{"compound": "O vacancy in the vicinity of the a-InGaZn4O7/a-Al2O3 interface", "system": "5.0 Å into the amorphous InGaZn4O7 from interface 2, at a site bonded to 1 Ga + 3 In + 1 Zn", "method": "HISS", "remark": "one site in one model; a metastable level in HSE06; the glass itself may hold the carrier; the same calculation in HSE06 missed its lab check", "(+1/0) charge transition level above the VBM of amorphous InGaZn4O7 [eV]": 2.85}
{"compound": "N on O's site near the interface of amorphous HfO2 on amorphous InGaZn4O7", "system": "2.7 Å into the amorphous InGaZn4O7 from interface 1", "method": "HISS", "remark": "one site in one model; includes a wider rearrangement of the stack; the same calculation in HSE06 missed its lab check", "(+3/+2) charge transition level above the VBM of amorphous InGaZn4O7 [eV]": 1.95, "(+2/0) charge transition level above the VBM of amorphous InGaZn4O7 [eV]": 2.32}